The (010) surface of HfTiN (Cmmm) (15.0 Å film) was studied in r²SCAN+SOC, where its DOS near E$_F$ (about ±0.2 eV) equals 0.688 states/eV per atom.
Within DFT-LDA, Li substituting for Fe in a sheet of FeS (25% Li) is found to have a thickness t measured between outermost atomic centres of 2.459 angstrom, a mean distance between the dopant and its 4 nearest neighbours of 2.236 angstrom and a change in the in-plane area per atom of 2.094 %.